Computed values

## gaseous NiH(iPr-amd), name: (N,N'-diisopropylacetamidinato)hydridonickel
binary-encounter-Bethe (BEB) theory on G0W0 levels//ωB97X-D3(BJ) results
remark: not checked against measurements
total electron-impact ionization cross section at 50 eV: 27.3 Å²
total electron-impact ionization cross section at 70 eV: 29.5 Å²
total electron-impact ionization cross section at 100 eV: 29.4 Å²
total electron-impact ionization cross section at 200 eV: 24.4 Å²
total electron-impact ionization cross section at 500 eV: 14.9 Å²
total electron-impact ionization cross section at 1000 eV: 9.24 Å²

## polar orthorhombic (Pca21) Hf0.5Zr0.5O2 with Ti on 12.5% of the cation sites, (111) film at -2% biaxial strain, one quasi-random Hf14Zr14Ti4O64 cell
r2SCAN+rVV10 results
volume per cation: 32.11 Å3
avg. polar displacement of anions vs. ideal fluorite lattice sites: 0.301 Å
mean in-plane stress (tensile positive): -8.2 GPa

## three-pulse thermal ALD process for TiN with TiI₄ first, NH₃ second and H₂ third on N- and Ti-co-terminated TiN(100), doses: 10 Pa for 2 s then 100 Pa for 10 s then 100 Pa for 10 s, with 5 s purges
a mean-field microkinetic model on RPBE//rev-vdW-DF2 (worse than guessing on published processes) results
remark: this model missed its lab check; the model lacks some of a nitride's states, so a lack of growth may be false; no growth of TiN; that may be false, as this functional puts deposition too far uphill
net N deposition per ALD cycle at 400 °C: 0.00 atoms/nm²
net Ti deposition per ALD cycle at 400 °C: 0.00 atoms/nm²

## H₂O* → OH* + H* on Ru(0001) precovered with 5.9 C₂H₅/nm², 1.02 nm² cell
rev-vdW-DF2 results
remark: not checked against measurements
reaction energy for separately adsorbed reactants and products: -0.40 eV

## reaction Mo(CH2CHCH2)Cp(CO)2* → Mo(cyclo[CCHCHCHCH])(CH2CHCH2)(CO)2* + H* on Mo(321) precovered with 10.8 O per nm², 1.67 nm² cell
r2SCAN+rVV10//rev-vdW-DF2 results
remark: the same calculation in rev-vdW-DF2 missed its lab check on clean surfaces' barriers; the barrier may be far too high, as the path may not begin at the reactant's lowest pose; the clean surface was searched harder than the layer; it binds differently on the clean surface
transition-state destabilization relative to the clean surface, both energies referenced to the gas (positive = less stable): 5.21 eV

## OH-covered monoclinic HfO₂(1̄11) (2.3 terminal OH nm⁻², 2.3 bridging OH nm⁻²), band of the Hf-O stretch of OH bonded to Hf (one mode per cell) at the reacting site before the step O-H* + MoOCl4 → O-MoOCl3* + HCl, 1.3 nm² cell
rev-vdW-DF2 results
remark: such values missed their lab check in r2SCAN+rVV10; other bonds also changed, which the equation doesn't show; less sure, as it couples to atoms that were held
harmonic normal-mode frequency: 517 cm⁻¹

## gadolinium-doped HfO₂, monoclinic P21/c polymorph, 6.25% cation-site substitution, 1.56% of O sites vacant as compensation, clamped to the polar phase's (001) plane at +2% biaxial strain, in its own lowest orientation, one quasi-random Hf30Gd2O63 cell
r2SCAN+rVV10 results
mean bond length around Gd: 2.291 Å

## c-CH(SiI)CHCHCHCH on CoSi₂(110) with mixed Co/Si termination
r2SCAN+rVV10//rev-vdW-DF2 results
remark: the same calculation in rev-vdW-DF2 missed its lab check
formation energy with HI(g), SiH₄(g), CH₄(g) and H₂(g) as reference species: 3.90 eV

## A-lanthanum(III) oxide, Cu_La, net spin 0 μB at charge 0 and 1 μB at charge -1
DFT-HSE06 results
remark: it has rearranged away from the named sites; the host also self-traps holes; such energies were too low in their lab check
vertical emission energy for radiative capture of a hole by the defect in charge state -1: 0.30 eV
vertical valence-band-to-defect transition energy, initial charge 0: 2.79 eV

## Mg and Si co-doped wurtzite Al₀.₇₅Sc₀.₂₅N (2.08% and 2.08% of cation sites, respectively), stress-free, one quasi-random Al34Sc12SiMgN48 cell, lowest unconstrained path found for polarization reversal in 48 formula units
DFT (LDA) results
remark: not checked against measurements
ΔE_sw (switching barrier): 74.0 meV per formula unit

## fluorinated β-Ga2O3(010), with 11.6 F per nm², ligand transfer F* + SiH2Cl2 → Cl* + SiH2FCl, which hands Cl to a top Ga atom (originally bonded to 3 F and 2 O), 1.37 nm² cell
transition-state theory on HSE06-D3(BJ)//r2SCAN+rVV10 results
remark: r2SCAN+rVV10 missed its lab check on barriers; a lower path may exist; the surface is metastable, as it has a lower form
lg(k/s⁻¹) at 150 °C, reactant already adsorbed: 11.9
lg(k/s⁻¹) at 250 °C, reactant already adsorbed: 12.0
lg(k/s⁻¹) at 350 °C, reactant already adsorbed: 12.1

## atomic Br adsorbed on Si-terminated Mo₃Si(110) precovered with 14.8 Si per nm², 1.35 nm² cell
RPBE//rev-vdW-DF2 results
remark: the same calculation in rev-vdW-DF2 missed its lab check on clean surfaces; the surface itself rearranges; the layer has a lower arrangement that the search missed
adsorption energy, with more negative values meaning stronger binding: -2.57 eV
weakening of adsorption relative to the clean surface (positive if weaker): -0.13 eV

## a-Si₂N₂O (1.7 NH₂ nm⁻², 3.4 OH nm⁻², 3.4 NH nm⁻²), etch step (*NH)2(*O)Si(OH) + HF(g) + H2O(g) → (*NH)(*O)SiF(OH) + *NH2 + H2O(g) (HF breaking the Si-N back bond, with H2O as the proton's relay), at the Si that starts bonded to O at 1.62, O at 1.66, N at 1.70 and N at 1.73 Å, whose 1.73 Å bond breaks, 1.18 nm² cell
RPBE//r2SCAN+rVV10 results
remark: not checked against measurements; one patch of a glass that a learned potential made; one site of one small amorphous model; the surface is metastable, as it has a lower form
ΔE_ads of the co-adsorbed reactant pair (negative if favorable): -0.85 eV

## tantalum aluminum carbide (Ta₂AlC) [P6₃/mmc], Pd_Al
optB86b-vdW on r2SCAN geometries results
remark: not checked against measurements
defect formation energy of dissolved Pd, chemical potentials fixed by bulk Pd and bulk Al: 0.20 eV

## monoclinic zirconium oxide [P2₁/c], (Ge_Zr–Y_Zr) defect complex, charge 0, spin 1/2, about C1 symmetry
PBEsol on HSE06 geometries results
remark: a lower, rearranged state exists
total germanium spin population: 0.00 electrons
total oxygen spin population: 1.01 electrons
total yttrium spin population: 0.01 electrons
total zirconium spin population: -0.02 electrons

## a shorted capacitor of wurtzite AlN (0001) between Ru(0001) electrodes, 8 cation planes thick, hcp Ru strained to fit the film, abrupt single-domain model, with 2/3 N added for each outermost cation at its top interface, polarized toward the top interface, planes counted from the interface that the polarization points away from
r2SCAN+rVV10 results
remark: not checked against measurements
mean Bader charge per cation in cation plane 7: 2.40 e
mean Bader charge per cation in cation plane 8: 2.35 e